First-principles data

Stillinger-Weber (force field) gives Cd4S3Se (Pm) a volume of 25.5 Å3/atom. optB88-vdW predicts that Br2F2Ti (Cmmm, orthorhombic) (biaxially strained by +1.6% in the (010) plane) has a volume of 25.1 Å3/atom.